1. Cs3Bi2Br9 perovskite, temperature: 300, bands: hse06, carriers: holes, doping: 19: AMSET (r²SCAN's bands fitted to HSE06's, with spin-orbit coupling) Seebeck coefficient calculated with AMSET at 300 K and a hole concentration of 10¹⁹ cm⁻³ 413 μV/K